r²SCAN molecular dynamics gives the recoil ejection of TiO from the surface of initially bare TiN(100), then modified (N replaced by 2 O: 1.4 per nm²) (kick along the outward normal to the group TiO as a whole, which has 4 Ti-N and 1 Ti-O bonds to the surface and whose Ti lies 1.65 Å below the highest atom, 0.71 nm² cell at 0 K, one trajectory after a recoil of 7.51 eV) a rise of the TiO (at 170.93 fs) of 3.52 Å.